Within DFT-HSE06, Be on Al's site next to Ti on Al's site in wurtzite AlN (P63mc) (charge +1, spin 1/2, about Cs symmetry, nucleus: Ti with 4 N at 1.91 Å, part of the defect, 5.0 Å from the atom with the most spin) (remark: not checked against measurements) is found to have a quadrupole coupling constant eQV_zz/h for titanium-47 of 12.3 MHz and an asymmetry parameter of the electric-field-gradient (EFG) tensor of 0.00.